Simulation summary

r²SCAN gives Sc5Rh4Pd (space group P4/mmm) a palladium electric field gradient (V_zz) of -0.42 ×10²¹ V/m², an EFG asymmetry parameter η at the Pd site of 0.00, a magnitude of e²qQ/h at the Pd site of 6.65 MHz and a position of the highest-frequency peak in the palladium NQR spectrum of 1.99 MHz.
r²SCAN gives RbV2O6H (space group C2/c, monoclinic) a rubidium electric field gradient (V_zz) of -4.85 ×10²¹ V/m², an EFG asymmetry parameter η at the Rb site of 0.80, a magnitude of e²qQ/h at the Rb site of 15.7 MHz, a position of the highest-frequency peak in the rubidium NQR spectrum of 8.62 MHz, a vanadium electric field gradient (V_zz) of -3.87 ×10²¹ V/m² and an EFG asymmetry parameter η at the V site of 0.40.
r²SCAN predicts that V2W6Al (space group C2/m, monoclinic) has a vanadium electric field gradient (V_zz) of -2.78 ×10²¹ V/m², an EFG asymmetry parameter η at the V site of 0.56, a magnitude of e²qQ/h at the V site of 3.50 MHz, a position of the highest-frequency peak in the vanadium NQR spectrum of 0.725 MHz, an aluminum electric field gradient (V_zz) of 0.58 ×10²¹ V/m² and an EFG asymmetry parameter η at the Al site of 0.69.
r²SCAN+rVV10 gives K2Cu2PuSe4 (space group C2/m, monoclinic) a potassium electric field gradient (V_zz) of -0.79 ×10²¹ V/m², an EFG asymmetry parameter η at the K site of 0.14, a magnitude of e²qQ/h at the K site of 1.15 MHz, a position of the highest-frequency peak in the potassium NQR spectrum of 0.578 MHz, a copper electric field gradient (V_zz) of -0.90 ×10²¹ V/m² and an EFG asymmetry parameter η at the Cu site of 0.84.
r²SCAN predicts that Hf6FeSn2 (space group P-62m, hexagonal) has an iron electric field gradient (V_zz) of 7.73 ×10²¹ V/m², an EFG asymmetry parameter η at the Fe site of 0.00, a tin electric field gradient (V_zz) of 16.1 ×10²¹ V/m² and an EFG asymmetry parameter η at the Sn site of 0.00.
r²SCAN predicts that Sc3Zr3RhTe2 (space group P-62m) has a scandium electric field gradient (V_zz) of -2.49 ×10²¹ V/m², an EFG asymmetry parameter η at the Sc site of 0.14, a magnitude of e²qQ/h at the Sc site of 13.3 MHz, a position of the highest-frequency peak in the scandium NQR spectrum of 2.84 MHz, a zirconium electric field gradient (V_zz) of 4.83 ×10²¹ V/m² and an EFG asymmetry parameter η at the Zr site of 0.84.
r²SCAN+U gives CdPaPuO6 (space group P4_2nm, tetragonal) a cadmium electric field gradient (V_zz) of 4.75 ×10²¹ V/m² and an EFG asymmetry parameter η at the Cd site of 0.05.
r²SCAN gives GdRh3B2 (space group P6/mmm) a boron electric field gradient (V_zz) of -0.21 ×10²¹ V/m², an EFG asymmetry parameter η at the B site of 0.00, a magnitude of e²qQ/h at the B site of 0.210 MHz and a position of the highest-frequency peak in the boron NQR spectrum of 0.105 MHz.
r²SCAN+U predicts that KPaVO4 (space group Imma, orthorhombic) has a potassium electric field gradient (V_zz) of 2.75 ×10²¹ V/m², an EFG asymmetry parameter η at the K site of 0.55, a magnitude of e²qQ/h at the K site of 4.01 MHz, a position of the highest-frequency peak in the potassium NQR spectrum of 2.10 MHz, a vanadium electric field gradient (V_zz) of 1.31 ×10²¹ V/m² and an EFG asymmetry parameter η at the V site of 0.52.
r²SCAN+rVV10 gives Sr2PdGa (space group R3m) a palladium electric field gradient (V_zz) of 7.68 ×10²¹ V/m², an EFG asymmetry parameter η at the Pd site of 0.00, a magnitude of e²qQ/h at the Pd site of 123 MHz, a position of the highest-frequency peak in the palladium NQR spectrum of 36.8 MHz, a gallium electric field gradient (V_zz) of 7.91 ×10²¹ V/m² and an EFG asymmetry parameter η at the Ga site of 0.00.
r²SCAN+rVV10 gives Y4SnSe2 (space group Cmcm) a tin electric field gradient (V_zz) of -12.6 ×10²¹ V/m², an EFG asymmetry parameter η at the Sn site of 0.77, a selenium electric field gradient (V_zz) of -3.34 ×10²¹ V/m² and an EFG asymmetry parameter η at the Se site of 0.85.
r²SCAN predicts that Y4MgFe (space group C2/m) has a magnesium electric field gradient (V_zz) of -0.22 ×10²¹ V/m², an EFG asymmetry parameter η at the Mg site of 0.52, a magnitude of e²qQ/h at the Mg site of 1.06 MHz, a position of the highest-frequency peak in the magnesium NQR spectrum of 0.304 MHz, an iron electric field gradient (V_zz) of 1.75 ×10²¹ V/m² and an EFG asymmetry parameter η at the Fe site of 0.22.
r²SCAN+rVV10 gives Ba2IrPtN (space group P4/mmm, tetragonal) a barium electric field gradient (V_zz) of -16.5 ×10²¹ V/m², an EFG asymmetry parameter η at the Ba site of 0.61, a magnitude of e²qQ/h at the Ba site of 94.4 MHz, a position of the highest-frequency peak in the barium NQR spectrum of 50.0 MHz, a nitrogen electric field gradient (V_zz) of -4.71 ×10²¹ V/m² and an EFG asymmetry parameter η at the N site of 0.00.
r²SCAN+rVV10 gives ordered KNaTe0.5S0.5 (space group P4mm, tetragonal) a sulfur electric field gradient (V_zz) of -0.98 ×10²¹ V/m², an EFG asymmetry parameter η at the S site of 0.00, a magnitude of e²qQ/h at the S site of 1.64 MHz and a position of the highest-frequency peak in the sulfur NQR spectrum of 0.819 MHz.
r²SCAN+rVV10 predicts that KTl2GaI4 (space group P2/m) has a potassium electric field gradient (V_zz) of -0.25 ×10²¹ V/m², an EFG asymmetry parameter η at the K site of 0.79, a magnitude of e²qQ/h at the K site of 0.360 MHz, a position of the highest-frequency peak in the potassium NQR spectrum of 0.198 MHz, a gallium electric field gradient (V_zz) of 0.188 ×10²¹ V/m² and an EFG asymmetry parameter η at the Ga site of 0.04.
r²SCAN gives NbPd9In2 (space group P4/mmm, tetragonal) a niobium electric field gradient (V_zz) of 0.29 ×10²¹ V/m², an EFG asymmetry parameter η at the Nb site of 0.00, a magnitude of e²qQ/h at the Nb site of 2.21 MHz, a position of the highest-frequency peak in the niobium NQR spectrum of 0.368 MHz, an indium electric field gradient (V_zz) of 0.75 ×10²¹ V/m² and an EFG asymmetry parameter η at the In site of 0.00.